Simulation summary

Calculations on a KMo₃Te₃(0001) slab (space group P6₃/m, #176) (6.8 Å slab) with PBE yield a WF of 3.95 eV.
With PBEsol, we obtain for a layered LiNbO₂(112̄0) slab (4.4 Å slab) a WF of 3.03 eV.
Calculations on a HfSiTe(100) slab (space group P4/nmm, #129) (3.7 Å slab) with WC yield a WF of 4.47 eV.
With PBEsol, we obtain for the (0001) surface of 4H-Au (space group P63/mmc) (7.2 Å film) a WF of 5.31 eV. As measured, Au (Fm-3m) has a work function of 5.3 eV (approximate).
With PBE, we obtain for a WGeSi(110) slab (space group I4mm, #107) (4.6 Å slab) a WF of 4.48 eV.
Calculations on a slab model of the (001) surface of AgCuSn (thickness ≈ 13 Å) with PBEsol+D3(BJ) yield a WF of 4.45 eV.
With RPBE, we obtain for a dhcp Cu(0001) slab (4.1 Å slab) a WF of 4.65 eV. In experiments on Cu (fcc, Fm-3m), the work function is 4.65 eV (polycrystal, photoelectric).
With PBE, we obtain for a PdNiGe(001) slab (space group P4/nmm, #129) (18.6 Å slab) a WF of 4.34 eV.